{"compound": "HfSiO4", "space_group": "I41/amd", "system": "Sb migration by the interstitial mechanism, path: the lowest for long-range travel along one line, charge -1", "method": "HSE06", "remark": "a rival form or path lies close; not checked against measurements", "migration volume (positive if pressure raises the barrier) [Å³]": 0.7, "slope of the migration barrier with tensile biaxial strain in the (001) plane [meV/%]": -152, "slope of the migration barrier with tensile strain under uniaxial stress along [100] [meV/%]": -72}
{"compound": "Al(C₂H₅)I adsorbed on Al-terminated D023-ZrAl₃(110)", "method": "rev-vdW-DF2", "remark": "this method missed its lab check; some starts fell apart, so it may be short-lived", "formation energy (against Al(s), CH4(g), HI(g) and H2(g)) [eV]": -1.00}
{"compound": "reactant complex of the gas-phase ligand exchange NiCp(NO) + AlH3 → NiH(NO) + AlH2Cp", "system": "singlet state", "method": "r2SCAN-D4//ωB97X-D3(BJ)", "remark": "not checked against measurements; spin-contaminated", "enthalpy at 298 K relative to the separated reactants [kJ/mol]": -36.7}
{"compound": "AlHf", "space_group": "Cmcm", "system": "vacancy–nitrogen defect pair (Vac_{Al}–Nᵢ), in a hole beside the vacant site", "method": "RPBE", "remark": "not checked against measurements; a lower pair with a displaced host atom isn't counted", "formation energy relative to that of N's most stable site (extreme Hf-rich limit, where a native defect costs no energy) [eV]": 0.74, "formation energy relative to that of N's most stable site (extreme Al-rich limit, where a native defect costs no energy) [eV]": 1.92, "formation energy relative to that of N's most stable site (chemical potentials midway between their two extremes) [eV]": 1.33}
{"compound": "N on O's site near the interface of SiO2 on Si3N4", "system": "1.4 Å into the amorphous SiO2 from interface 2, at a site bonded to 2 Si", "method": "r2SCAN", "remark": "one site in one model; one charge is only metastable; the same calculation in HSE06 missed its lab check", "transition level above valence band of amorphous Si3N4 (+1/0) [eV]": -0.61}
{"compound": "AlInP₂", "space_group": "P4̄m2", "system": "strontium-on-aluminum substitution (SrAl)", "method": "r2SCAN with HSE06 band edges", "remark": "this method missed its lab check on levels", "zero phonon line (electron capture at charge 0) [eV]": 1.75, "relaxation energy (electron capture at charge 0) [eV]": 0.29, "mean phonon energy (electron capture at charge 0) [meV]": 21, "lower bound on the Huang Rhys factor (electron capture at charge 0)": 13.9, "classical barrier to nonradiative capture (electron capture at charge 0) [eV]": 1.86, "emission width at 300 K (electron capture at charge 0) [eV]": 0.29}
{"compound": "rutile GeO₂", "space_group": "P4₂/mnm", "system": "nitrogen–nitrogen defect pair (NO–NO), charge 0, spin 1, about C2h symmetry, nucleus: O with 3 Ge at 1.88 to 1.90 Å, 2.47 Å from the atom with the most spin, mean of 2 alike", "method": "HSE06", "principal ¹⁷O hyperfine value (smallest in size) [MHz]": 1.47, "principal ¹⁷O hyperfine value (middle in size) [MHz]": 3.07, "principal ¹⁷O hyperfine value (largest in size) [MHz]": 3.77, "core-polarization part of the isotropic ¹⁷O hyperfine coupling [MHz]": 0.16}
{"compound": "near-interfacial C_i defect in the Al₂O₃-on-4H-SiC(0001) structure", "system": "interface 2, 4H-SiC (0001̄) (C face)/amorphous Al₂O₃, d = 4.4 Å into the Al₂O₃, in the +2 charge state bonded to 1 Al + 2 O, in the -2 charge state to 3 Al + 1 O", "method": "HSE06", "remark": "one site in one model; this method missed its lab check", "isotropic C-13 hyperfine coupling of the atom with the most spin (charge state -1) [MHz]": 63.7}
{"compound": "Ruddlesden–Popper (RP) compound Ba₄Ti₃O₁₀", "system": "biaxially strained (001) film (0%), Fmm2 phase", "method": "r2SCAN+rVV10", "remark": "not checked against measurements", "mean bond length of Ba [Å]": 2.808, "shortest bond of Ba [Å]": 2.733, "effective coordination number of Ba": 10.4, "largest displacement of Ba from its ideal site [Å]": 0.09, "mean bond length of Ti [Å]": 1.967, "shortest bond of Ti [Å]": 1.873}
{"compound": "a parallel bilayer of WGe2N4 in AbBcBbA AbBcBbA stacking", "system": "sites lettered from the bottom, anions in capitals", "method": "LDA", "remark": "not checked against measurements", "energy relative to AbBcBbA BcCaCcB stacking [meV per unit cell]": 54.31, "interlayer spacing between the facing atomic planes [Å]": 3.573}
{"compound": "non-crystalline In–Ga–Zn oxide with [In]:[Ga]:[Zn] = 1:4:1", "system": "Zn atom (bonded to 4 O; 3.46 Å from the defect) at an O vacancy (charge 0; the missing O was bonded to 3 Ga; nearest metals Ga at 1.5 Å, Ga at 1.6 Å, Ga at 2.6 Å, Ga at 3.5 Å and Zn at 3.5 Å)", "method": "r2SCAN", "remark": "not checked against measurements; a learned potential made the glass; with the core hole its sign may differ", "initial-state Zn 1s binding-energy shift (relative to its element's mean in the defect-free film) [eV]": 0.78, "initial-state Zn 1s binding-energy shift (relative to the same atom without the defect) [eV]": 0.07}
{"compound": "bare Cu₂O (111) substrate", "system": "O atom (in C13H17HfO; bonded to C and Hf) of reacted Hf(MeCp)2Me(OMe) (split into C13H17HfO (on O) and CH3 (on Cu)), coverage 0.81 × 10¹⁴ cm⁻²", "method": "PBEsol ΔSCF on r2SCAN+rVV10 geometries", "remark": "not checked against measurements; another termination may be more stable; the surface is metastable, as it has a lower form; includes a rearrangement of the slab; other products may be lower; less sure, as electrons probably drifted into a level that the hole pulls down", "core-level O 1s binding-energy shift (relative to O bonded to C and Hf in gaseous Hf(MeCp)2Me(OMe)) [eV]": -0.14}
{"compound": "amorphous In-Ga-O with In:Ga = 3:1", "system": "In atom (bonded to 6 O at 2.09 to 2.22 Å), sample 7, generated by quenching, no defect introduced", "method": "HSE06 on r2SCAN geometries", "remark": "such values missed their lab check, which had only other elements; a learned potential made the glass", "quadrupole coupling C_Q of ¹¹⁵In [MHz]": 166}
{"compound": "diamond cubic Si", "space_group": "Fd3̄m", "system": "indium–carbon defect pair (InSi–CSi), charge 0, spin 1/2, about Cs symmetry, nucleus: Si with 4 Si at 2.34 to 2.36 Å, 2.34 Å from the atom with the most spin, mean of 2 alike", "method": "HSE06", "remark": "the cell is far too small for this state; the isotropic part lacks core polarization", "principal ²⁹Si hyperfine value (smallest in size) [MHz]": 2.59, "principal ²⁹Si hyperfine value (middle in size) [MHz]": 3.19, "principal ²⁹Si hyperfine value (largest in size) [MHz]": -10.2}
{"compound": "amorphous SiO2 with 4.1 OH per nm²", "system": "Al atom (in C4H10AlO; bonded to O and C, and to 2 O of the surface) of the adsorbed product of the step O-H* + AlMe2(OiPr) → O-AlMe(OiPr)* + CH4, coverage 0.69 per nm²", "method": "r2SCAN on r2SCAN+rVV10 geometries", "remark": "one small patch, and a learned potential made the glass; the surface is metastable, as it has a lower form; the product may have lower forms", "Bader charge of Al (ground state) [e]": 2.42, "Bader charge of Al (with the core hole, counting its charge) [e]": 2.75, "adsorbate's gain of Bader electrons with the core hole (which overstates the charge transfer)": 0.23}
{"compound": "cubic Sc₂O₃", "system": "nitrogen–fluorine defect pair (NO–FO), most stable geometry for each charge state", "method": "DD-r2SCAN", "remark": "the supercell may bias an open shell's anisotropy; not checked against measurements", "lowest principal value of the elastic dipole (positive if it expands the crystal) (charge -1, Fermi level at the valence band top) [eV]": 5.9, "middle principal value of the elastic dipole (positive if it expands the crystal) (charge -1, Fermi level at the valence band top) [eV]": 7.8, "highest principal value of the elastic dipole (positive if it expands the crystal) (charge -1, Fermi level at the valence band top) [eV]": 10.1}